With HSE06 ΔSCF on r2SCAN+rVV10 geometries, we obtain for a surface Al atom (bonded to 5 O, and to Cl of the adsorbate; level with the adsorbate-free surface's top heavy atom) beside reacted SiMe3Cl (split into C3H9Si (on O) and Cl (on Al)) on pristine (1-102) facet of α-phase Al2O3 (areal coverage of 0.82 per square nanometer) (remark: its lab check passed, but had no case like this; other products may be lower) a core-level Al 2p3/2 binding-energy shift (relative to the substrate's own line) of -0.02 eV.

Calculations on the reaction CH2CHCH* → CHCHCH* + H* on Pt(111) with RPBE//rev-vdW-DF2 (remark: not checked against measurements) yield a reaction energy (each species adsorbed separately) of 0.27 eV.

With DFT (r2SCAN), we obtain for an O atom (bonded to 3 Ga; 3.92 Å from the defect) at an O vacancy holding one H (charge -1; as H on metal; the missing O was bonded to 3 Ga; nearest metals Ga at 1.4 Å, Ga at 1.5 Å, Ga at 2.6 Å, Ga at 2.8 Å and Ga at 3.4 Å) in amorphous form of Ga2O3 (remark: such values missed their lab check; a learned potential made the glass; the structure isn't a minimum in HSE06; metals trap two of the electrons) a quadrupole coupling C_Q of ¹⁷O of -4.53 MHz and a field-gradient asymmetry η of 0.83.

With r2SCAN+rVV10, we obtain for Nd-doped polar orthorhombic ZrO2 (Pca2₁) with Nd on 6.25% of cation sites and charge-compensating vacancies on 1.56% of O sites ((001)-oriented film at -2% biaxial strain, single Zr30Nd2O63 special quasirandom structure) a density of 6.237 g/cm³ and an effective polar phonon frequency of 305 cm-1.

Calculations on a scandium–zirconium defect pair (Sc_Al–Zr_Al) in wurtzite AlN in P6_3mc (charge 0, spin 1/2, about C1 symmetry, nucleus: Al with 4 N at 1.88 to 1.89 Å, 5.31 Å from the atom with the most spin) with r2SCAN on HSE06 geometries yield a quadrupole coupling eQVzz/h of ²⁷Al of 1.61 MHz and a net spin on the atom (in its Voronoi cell) of 0.005 electrons.

With LAK ΔSCF on r2SCAN geometries, we obtain for an O atom (of a hydroxyl; neighbours Ga at 1.95 Å (which has 4 O), Zn at 1.98 Å (4 O); H at 1.002 Å; 1.0 Å from the defect) at interstitial H (charge +1; as a hydroxyl; nearest metals Ga at 2.3 Å, Zn at 2.3 Å, Zn at 2.7 Å, Ga at 2.8 Å and In at 3.0 Å) in low-density non-crystalline InGaZnO4 (mass density 5.53 g/cm³) (remark: a learned potential made the glass; without the cell's charged background, about 0.2 eV higher per unit of positive charge) a core-level O 1s binding-energy shift (relative to its element's mean in the defect-free film) of 1.40 eV.

With rev-vdW-DF2, we obtain for the decomposition of surface-bound CHCHCC(O)CH2CH2CC to surface-bound CCHCC(O)CH2CH2CC and hydrogen adatom on Ir(100) a C-H distance in the transition state (breaking bond) of 1.43 Å, a magnitude of the transition state's imaginary frequency (rigid slab) of 749 cm-1, a net Bader charge on the adsorbate in the transition state of -1.20 e and a zero-point correction to the forward barrier of -0.18 eV.

With harmonic transition-state theory on rev-vdW-DF2, we obtain for the reaction SiH3CH3* → SiH2CH3* + H* on Si-terminated IrSi(011) (axes b < a < c) precovered with 4.4 PF3 per nm² (1.57 nm² surface supercell) (remark: this method missed its lab check on clean surfaces' barriers) a log10 of the forward rate constant in s⁻¹ (200 °C) of 8.9, a log10 of the forward rate constant in s⁻¹ (300 °C) of 9.2, a log10 of the forward rate constant in s⁻¹ (400 °C) of 9.4 and a log10 of the backward rate constant in s⁻¹ (300 °C, per site at unit coverages) of 5.9.

With DFT (r2SCAN), we obtain for heavily calcium-doped GaAs (F-43m, 1.4×10²¹ dopant atoms/cm³ on 6.25% of the gallium sites) (periodic dopants in charge state q = 0, undoped lattice parameters from r2SCAN) (remark: not checked against measurements) a calculated change in the band gap from the dopants' lattice strain alone of -0.243 eV.

Calculations on the gas-phase oxygen atom transfer reaction RuCl2(CO)2 + N2O → RuOCl2(CO)2 + N2 with transition-state theory with Eckart tunneling on CCSD(T)//ωB97X-D3(BJ) (remark: the same calculation in ωB97M-V missed its lab check on rates; a far lower saddle may exist; its basis overbinds saddles with such heavy atoms, so the barrier is probably too low) yield a log10 of the rate constant in cm³ molecule⁻¹ s⁻¹ (100 °C, high-pressure limit) of -22.0, a log10 of the rate constant in cm³ molecule⁻¹ s⁻¹ (200 °C, high-pressure limit) of -20.1, a log10 of the rate constant in cm³ molecule⁻¹ s⁻¹ (300 °C, high-pressure limit) of -18.8 and a log10 of the rate constant in cm³ molecule⁻¹ s⁻¹ (400 °C, high-pressure limit) of -17.9.

With HSE06 ΔSCF on r2SCAN geometries, we obtain for Ga-Zn-O in the amorphous phase (Ga:Zn at. ratio 5:1) (without defects) (remark: such values missed their lab check; a learned potential made the glass) a change in the mean binding-energy difference O 1s less Zn 2p (relative to crystalline ZnO, highest of 8 quenched samples) of 0.17 eV and a scatter (1σ) of the change in the mean binding-energy difference O 1s less Zn 2p (over 8 quenched samples) of 0.1 eV.

Calculations on oxygen vacancy (V_O) close to the interface between amorphous ZrO2 and amorphous Al2O3 (5.2 Å into the amorphous Al2O3 from interface 1, total charge +2, reaction: H in the O vacancy + H on a nearby anion → the vacancy + H2) with HSE06 + transition-state theory with a kT/h prefactor (remark: one path at one site in one model; the vacancy has moved by the end; the end differs between HSE06 and r2SCAN; not checked against measurements) yield a log10 of the zero-point-corrected reverse rate per second (at 125 °C) of -23.2 and a log10 of the zero-point-corrected reverse rate per second (at 400 °C) of -8.2.

With DFT (r2SCAN), we obtain for iridium substituting for aluminum in ordered In0.25Al0.75P in P-43m (ordered phase of the alloy) (remark: the spin is unsure) a unpaired electrons (charge +2) of 0.0, a unpaired electrons (charge +1) of 1 and a local moment on the Ir atom (charge +1, in its PAW sphere) of 0.39 μB.

Calculations on one triplet O2 molecule in amorphous Nb2O5 with PBE0-D3(BJ) on r2SCAN+rVV10 geometries (remark: not checked against measurements; a learned potential made the glass; the search can miss sites where the gas takes an electron or reacts; in some cells counted from a lower form of the glass) yield a solution energy at the lowest site (from the free gas, negative if bound, median over 5 cells) of 0.02 eV.

Calculations on random substitution of aluminum by iridium in Al in Fm-3m (2.9 defects per 100 lattice sites) with DFT (PBEsol) yield a shortest distance from Ir to the nearest Ir of 3.09 Å, a shortest distance from Ir to the nearest Al of 2.63 Å and a shortest distance from Al to the nearest Al of 2.64 Å.

With PBEsol on r2SCAN geometries, we obtain for vacancy-mediated migration of beryllium in tungsten carbide W2C in P-31m (substituting for W, as a complex with a vacant W site) (remark: not checked against measurements) a solute-vacancy binding energy (positive if they attract) of 0.13 eV.

With DD-PBE0 on HSE06 geometries, we obtain for technetium substituting for silicon in beta-Si3N4 (charge 0, spin 1/2, about Cs symmetry, nucleus: Si with 4 N at 1.71 to 1.75 Å, 3.27 Å from the atom with the most spin, mean of 2 alike) a net spin on the atom (in its Voronoi cell) of 0.006 electrons.

Calculations on Mo at the coincidence interface between Cu(111) and bcc Ta(110) (one impurity atom per 0.78 nm², near-coincidence match of 14:10 surface cells, in-plane rotation 10.2°, misfit accommodated by straining the tantalum 3.1% and -2.7%) with RPBE (remark: the same calculation in r2SCAN missed its lab check; an idealized interface, with no sites tried inside the Ta; the conductor would break within itself first) yield a Rice-Wang change in the work of separation per solute atom (negative if embrittling) (solute on the Ta fracture surface) of 0.49 eV.

Calculations on an In atom (neighbours O at 2.08, 2.12, 2.13, 2.16 and 2.19 Å; nearest metal In at 3.07 Å; 2.2 Å from the defect) at an O vacancy (charge +1; the missing O was bonded to 2 In and 1 Ga; nearest metals In at 1.8 Å, In at 2.2 Å, Ga at 2.8 Å, In at 3.2 Å and In at 3.5 Å) in amorphous oxide with a metal composition of In:Ga:Zn = 10:1:1 with HSE06 on r2SCAN geometries (remark: a learned potential made the glass; it may ionize in a larger cell; this form is never the stable one in HSE06) yield a net s spin on the atom (in its PAW sphere) of 0.005 electrons, a net p spin on the atom (in its PAW sphere) of 0.007 electrons and a net d spin on the atom (in its PAW sphere) of 0.005 electrons.

With transition-state theory with Eckart tunneling on ωB97M-V//ωB97X-D3(BJ), we obtain for the protolytic elimination of H2 from SiHI2N(CH3)2 + HI to form SiI3N(CH3)2 in the gas phase (remark: this method missed its lab check on rates) a log10 of the rate constant in cm³ molecule⁻¹ s⁻¹ (100 °C, high-pressure limit) of -35.3, a log10 of the rate constant in cm³ molecule⁻¹ s⁻¹ (200 °C, high-pressure limit) of -30.8, a log10 of the rate constant in cm³ molecule⁻¹ s⁻¹ (300 °C, high-pressure limit) of -27.8 and a log10 of the rate constant in cm³ molecule⁻¹ s⁻¹ (400 °C, high-pressure limit) of -25.7.

With r2SCAN+rVV10, we obtain for the band of the O-H stretch of weakly hydrogen-bonded OH bonded to Si (the lower in wavenumber of 2 such; one mode per cell) at the reacting site before the step O-H* + SiH2I2 → O-SiH2I* + HI on α-cristobalite SiO2(101) with 4.9 single silanols per nm² (1.6 nm² cell) (remark: such values missed their lab check in r2SCAN+rVV10) a harmonic wavenumber of 3697 cm-1 and a harmonic wavenumber with D in place of H of 2693 cm-1.

With r2SCAN+rVV10 on r2SCAN geometries, we obtain for the recoil ejection of N from the surface of GaN(0001) with 3/4 ML OH and 1/4 ML H2O on the Ga top layer (N atom 2.95 Å below the topmost atom, with 4 N-Ga bonds to the surface, recoil along the outward surface normal, 1.05 nm² cell, 0 K) (remark: not checked against measurements) a frozen-atom removal energy (to take neutral N far away with every atom frozen) of 9.08 eV.

With ωB97M-V/SMD//B3LYP-D4 with no outer waters, we obtain for Ce(C4H5NO4)(H2O)6⁺ (aq) (tricapped trigonal prismatic, doublet, ligand bound by 1 amine N and 2 carboxyl O; ligand, in any protonation state: L-aspartate) a HOMO energy of -8.631 eV, a LUMO energy (may be a diffuse state) of 0.315 eV, a continuum solvation energy of -609.2 kJ/mol and a dipole moment (about the center of mass) of 32.32 D.

Calculations on a palladium interstitial defect in ordered ZnSe0.25S0.75 in P-43m (chemically ordered alloy, elemental reservoirs (Δμi = 0 for all species)) with hybrid DFT (HSE06) (remark: a lower state may be missing; a hybrid suits this metal reservoir poorly; not checked against measurements) yield a formation energy with Fermi level in mid gap of 1.45 eV, a most stable charge with Fermi level in mid gap of 0.00 e, a formation energy with Fermi level at valence band top (charge +2) of 0.36 eV, a formation energy with Fermi level at valence band top (charge +1) of 0.49 eV and a formation energy with Fermi level at valence band top (charge 0) of 1.45 eV.

With LAK on r2SCAN geometries, we obtain for a Zn atom (bonded to 4 O at 1.93 to 1.99 Å) (the higher in coupling of 2 such) in Ga-Zn-O in the amorphous phase (Ga:Zn at. ratio 1:5) (sample 4, generated by quenching, no defect introduced) (remark: such values missed their lab check; a learned potential made the glass) a quadrupole coupling C_Q of ⁶⁷Zn of 22.4 MHz.

With rev-vdW-DF2, we obtain for the surface reaction Al(CH3)2Cl2* + ZrCl3* → Zr(CH3)Cl3* + Al(CH3)Cl2* on an Al-terminated (110) slab of D0_23 ZrAl3 (remark: this method missed its lab check; the saddle is only one stage's, and another may be higher; DFT didn't follow the whole path) an activation barrier from the separately adsorbed reactants of 0.66 eV.

Calculations on the aqueous-phase reaction in which ClO⁻ oxidizes the Ge-Ge bond of the germanium model cluster Ge(OH)3-GeH3 (one-step oxidation pathway at c_etchant = 1 M, model with 3 additional explicit H₂O) with LC-ωPBE-D3(BJ)/SMD//B3LYP-D4 (remark: this method missed its lab check; the change with temperature is unreliable; only the oxidant's O transfer was searched, and its Cl transfer may be much faster; ωB97M-V's barriers for Ge and SiGe are far above those from measured etch rates) yield a log10 of the Eyring rate per bond in s⁻¹ (80 °C, 1 mol/L of etchant) of -4.8.

With vdW-DF2, we obtain for B2H6 adsorbed on bare θ-TaN(0001), ending in Ta (coverage 1.12 per nm², reacted: split into BH (on Ta), 3 × H (on Ta) and BH2 (on Ta), 5 B-H bonds opened) (remark: the surface is metastable, as it has a lower form) a shortest bond from adsorbate B to surface Ta of 2.18 Å.

With ωB97M-V/C-PCM//B3LYP-D4, we obtain for the hydrolytic cleavage of Si-O in Si(OH)3-OH facilitated by HF, in water (microsolvated by 3 extra waters, 1 mol/L etchant, associative route) (remark: this method missed its lab check; the change with temperature is unreliable) a log10 of the Eyring rate per bond in s⁻¹ (80 °C, 1 mol/L of etchant) of -1.6.

With HSE06 on r2SCAN geometries, we obtain for an O atom (bonded to 1 In, 1 Ga and 2 Zn; 2.94 Å from the defect) at an O vacancy holding one H (charge +1; as H on metal; the missing O was bonded to 1 In, 1 Ga and 1 Zn; nearest metals Ga at 1.9 Å, In at 2.1 Å, Zn at 2.2 Å, Ga at 3.5 Å and Zn at 3.6 Å) in amorphous oxide with a metal composition of In:Ga:Zn = 1:4:1 (remark: such values missed their lab check; a learned potential made the glass; the sign means little, as η is near 1) a quadrupole coupling C_Q of ¹⁷O of 2.03 MHz.

Calculations on the Mo-O bond-breaking step in wet etching of MoO3 (modeled by the MoO2(OH)-OMoO2OH cluster) by liquid water (no further explicit waters, etchant at 1 mol/L, hydrolysis) with ωB97M-V/C-PCM//B3LYP-D4 (remark: this method missed its lab check; the change with temperature is unreliable; the metal has fewer neighbors than in many solids, so may react far more easily than its film; the metal may hold too few waters; ωB97M-V's barriers on metals are below measured ones; forms with a further bridge, which can be much lower, were left out) yield a log10 of the Eyring rate per bond in s⁻¹ (80 °C, in pure water) of 5.0 and a log10 of the Eyring rate per bond in s⁻¹ (160 °C, in pure water) of 5.5.

With B3LYP-D4/C-PCM, we obtain for the 1st TS for Ta-O cleavage with HF2⁻(aq) as the etching species and the TaO(OH)2-OTaO(OH)2 cluster standing in for Ta2O5 (2 further explicit waters, etchant at 1 mol/L, a path on which the metal first binds the new group; at this point: Ta-F forms and H transfer) a Ta-O distance (bond to the leaving group) of 1.892 Å, a magnitude of the imaginary frequency of 203 cm-1, a Ta-F distance (forming bond) of 2.655 Å and an angle between the forming bond and the bond to the leaving group of 79 degrees.